DFT results

pristine a-HfO₂ after substitution of S for 7.5 O/nm², 1.20 nm² cell | r2SCAN+rVV10 (remark: a rebuilt layer, which a real surface needn't reach; one patch of a glass that a learned potential made; the slab may be too thin) | mean net atomic charge (Bader) of added S with 2 Hf neighbors: -1.11 e | mean bonded S-Hf interatomic distance, added S attached to 2 Hf: 2.419 Å
(010)-oriented β-Ga₂O₃ with a hydroxylated surface (5.8 bridging and 5.8 terminal OH per nm²), treated with HCl to an adsorbed density of 4.4 nm⁻², 1.37 nm² cell | r2SCAN+rVV10 | mean net atomic charge (Bader) of added H with 1 O neighbors: 0.64 e | mean bonded H-O interatomic distance, added H attached to 1 O: 0.993 Å
initially bare Pd(111), after adsorbing 3.8 H per nm², 0.79 nm² cell | r2SCAN+rVV10 (remark: its electronic state is in doubt; r2SCAN+rVV10's magnetism here may be an artefact) | mean q_Bader of added H (fcc hollow, bonded to 3 Pd): -0.11 e | avg. H-Pd bond length (fcc hollow, added H bonded to 3 Pd): 1.795 Å
initially bare amorphous Al2O3, after adsorbing 2.7 HF per nm², 1.11 nm² cell | r2SCAN+rVV10 (remark: a rebuilt layer, which a real surface needn't reach; one patch of a glass that a learned potential made) | mean net atomic charge (Bader) of added H with 1 O neighbors: 0.62 e | mean bonded H-O interatomic distance, added H attached to 1 O: 0.965 Å
initially bare bixbyite In2O3(111), after replacing 5.1 O per nm² by 2 F each, 1.78 nm² cell | r2SCAN+rVV10 (remark: a rebuilt layer, which a real surface needn't reach) | mean net atomic charge (Bader) of added F with 2 In neighbors: -0.76 e | mean bonded F-In interatomic distance, added F attached to 2 In: 2.155 Å
Br-substituted, initially bare wurtzite ZnO(10-10) (0.7 O nm⁻² removed, 2 Br added per O removed), 1.34 nm² cell | r2SCAN+rVV10 | mean net atomic charge (Bader) of added Br with 3 Zn neighbors: -0.54 e | mean bonded Br-Zn interatomic distance, added Br attached to 3 Zn: 2.562 Å
HBr-covered Ge(100), 3.1 molecules/nm² adsorbed on the clean p(2×2) buckled-dimer reconstruction, 1.28 nm² cell | r2SCAN+rVV10 | mean net atomic charge (Bader) of added H with 1 Ge neighbors: -0.26 e | mean bonded H-Ge interatomic distance, added H attached to 1 Ge: 1.530 Å
O-covered W(110) at a coverage of 14.2 O atoms/nm², starting from the clean surface, 0.85 nm² cell | r2SCAN+rVV10 | mean net atomic charge (Bader) of added O with 3 W neighbors: -1.07 e | mean bonded O-W interatomic distance, added O attached to 3 W: 2.049 Å
mono-H-terminated Si(100)-(2×1) (one H bonded to each dimer atom) following adsorption of 0.8 HF per nm², 1.18 nm² cell | r2SCAN+rVV10 (remark: a rebuilt layer, which a real surface needn't reach) | mean net atomic charge (Bader) of added F with 1 Si neighbors: -0.89 e | mean bonded F-Si interatomic distance, added F attached to 1 Si: 1.609 Å
structurally rearranged OH-functionalized amorphous InGaZnO₄ that has adsorbed 6.9 HF molecules per square nanometer, 1.16 nm² cell | r2SCAN+rVV10 (remark: a rebuilt layer, which a real surface needn't reach; one patch of a glass that a learned potential made) | mean net atomic charge (Bader) of added F with 1 Zn neighbors: -0.79 e | mean bonded F-Zn interatomic distance, added F attached to 1 Zn: 1.963 Å
initially bare Ru(0001), after adsorbing 23.8 O per nm², 0.76 nm² cell | r2SCAN+rVV10 (remark: a rebuilt layer, which a real surface needn't reach; r2SCAN+rVV10's magnetism here may be an artefact) | mean net Bader charge on added O coordinated to 3 Ru and lying more than 0.6 Å below at least one of them: -0.90 e | mean O–Ru bond distance for added O coordinated to 3 Ru and lying more than 0.6 Å below at least one of them: 1.956 Å
InP(110) slab with 2.0 HF per nm² adsorbed on its originally bare surface, 1.47 nm² cell | r2SCAN+rVV10 (remark: a rebuilt layer, which a real surface needn't reach) | mean net Bader charge on added F coordinated to 2 In and lying more than 0.6 Å below at least one of them: -0.80 e | mean F–In bond distance for added F coordinated to 2 In and lying more than 0.6 Å below at least one of them: 2.162 Å
initially clean rutile TiO₂(110) with 1.7 adsorbed HF molecules per nm², 1.15 nm² cell | r2SCAN+rVV10 (remark: a rebuilt layer, which a real surface needn't reach; sensitive to the slab's thickness) | mean net atomic charge (Bader) of added F with 2 Ti neighbors: -0.73 e | mean bonded F-Ti interatomic distance, added F attached to 2 Ti: 1.994 Å
rearranged form of bare C54-TiSi2(001), after adsorbing 0.6 H per nm², 1.57 nm² cell | r2SCAN+rVV10 | mean Bader charge (added H bonded to 1 Si and 1 Ti): -0.70 e | mean H-Ti bond length (added H bonded to 1 Si and 1 Ti): 2.113 Å | mean H-Si bond length (added H bonded to 1 Si and 1 Ti): 1.563 Å
AlN(10-10), with one F on each top Al and one H on each top N, after adsorbing 8.6 HF per nm², 0.93 nm² cell | r2SCAN+rVV10 (remark: a rebuilt layer, which a real surface needn't reach) | mean net atomic charge (Bader) of added F with 1 Al neighbors: -0.89 e | mean bonded F-Al interatomic distance, added F attached to 1 Al: 1.684 Å
Cl-covered Cu(111) at a coverage of 18.2 Cl atoms/nm², starting from the clean surface, 0.66 nm² cell | r2SCAN+rVV10 (remark: a rebuilt layer, which a real surface needn't reach; r2SCAN+rVV10's magnetism here may be an artefact) | mean net atomic charge (Bader) of added Cl with 3 Cu neighbors: -0.56 e | mean bonded Cl-Cu interatomic distance, added Cl attached to 3 Cu: 2.363 Å
(10-10)-oriented β-phase Si₃N₄ with 3 F in place of each of 3.0 N atoms per nm² of its originally bare surface, 1.32 nm² cell | r2SCAN+rVV10 (remark: a rebuilt layer, which a real surface needn't reach) | mean net atomic charge (Bader) of added F with 1 Si neighbors: -0.86 e | mean bonded F-Si interatomic distance, added F attached to 1 Si: 1.577 Å
hydroxylated (0001) face of hexagonal-phase La₂O₃ in a rearranged configuration with OH, after exchanging 7.5 OH per square nanometer for chlorine, 1.20 nm² cell | r2SCAN+rVV10 (remark: a rebuilt layer, which a real surface needn't reach) | mean net atomic charge (Bader) of added Cl with 3 La neighbors: -0.73 e | mean bonded Cl-La interatomic distance, added Cl attached to 3 La: 2.936 Å
initially bare m-ZrO₂(-111) after adsorption of 3.0 HBr/nm², 1.33 nm² cell | r2SCAN+rVV10 (remark: a rebuilt layer, which a real surface needn't reach) | mean net atomic charge (Bader) of added H with 1 O neighbors: 0.61 e | mean bonded H-O interatomic distance, added H attached to 1 O: 0.971 Å
surface obtained by adsorbing 4.6 HF per nm² on the bare (111) face of bixbyite-structured Y₂O₃, 1.94 nm² cell | r2SCAN+rVV10 (remark: a rebuilt layer, which a real surface needn't reach) | mean net atomic charge (Bader) of added H with 1 O neighbors: 0.55 e | mean bonded H-O interatomic distance, added H attached to 1 O: 0.960 Å
initially bare Si0.5Ge0.5(100), with buckled dimers (p(2×2)), after adsorbing 3.3 HF per nm², 1.23 nm² cell | r2SCAN+rVV10 (remark: one random arrangement of the alloy) | mean net atomic charge (Bader) of added H with 1 Ge neighbors: -0.28 e | mean bonded H-Ge interatomic distance, added H attached to 1 Ge: 1.533 Å
initially clean, siloxane-terminated α-quartz SiO₂(0001) with 7.0 O/nm² replaced by F (2 F per O), 1.44 nm² cell | r2SCAN+rVV10 (remark: a rebuilt layer, which a real surface needn't reach) | mean net atomic charge (Bader) of added F with 1 Si neighbors: -0.86 e | mean bonded F-Si interatomic distance, added F attached to 1 Si: 1.568 Å
GaN(0001) with 3.8 × 10¹⁴ HCl/cm² adsorbed on an initial termination of 75% Ga–OH and 25% Ga–H₂O, 1.05 nm² cell | r2SCAN+rVV10 (remark: a rebuilt layer, which a real surface needn't reach; the polar slab has an unscreened field; the starting surface has a lower form) | mean net atomic charge (Bader) of added H with 1 N neighbors: 0.39 e | mean bonded H-N interatomic distance, added H attached to 1 N: 1.019 Å
initially bare cubic TaN(100), after adsorbing 5.2 F per nm², 0.77 nm² cell | r2SCAN+rVV10 (remark: r2SCAN+rVV10's magnetism here may be an artefact; the starting surface has a lower form) | mean net atomic charge (Bader) of added F with 1 Ta neighbors: -0.68 e | mean bonded F-Ta interatomic distance, added F attached to 1 Ta: 1.895 Å
Cl-covered Al(111) at a coverage of 3.6 Cl atoms/nm², starting from the clean surface, 0.83 nm² cell | r2SCAN+rVV10 (remark: a rebuilt layer, which a real surface needn't reach) | mean net atomic charge (Bader) of added Cl with 2 Al neighbors: -0.88 e | mean bonded Cl-Al interatomic distance, added Cl attached to 2 Al: 2.390 Å